compound	space group	theory	theoretical energy band gap [eV]
Mg4Zn4Se3S5	P1	hybrid DFT (HSE06)	3.58